First-principles data

When the (001) face of Zr3H5 (space group C2/m) (differently terminated) is calculated with r2SCAN meta-GGA, the E_vac − E_F is 3.9 eV. When the (112) surface of LaNi2SbP (space group P4/nmm) (no spin) is calculated with r2SCAN meta-GGA, the E_vac − E_F is 3.9 eV.